r2SCAN+rVV10 run on orthorhombic SrAg2GeS4 (space group I222, #23), (100) facet (remark: perhaps lowered by a distortion) finished: surface energy σ = 0.46 J/m^2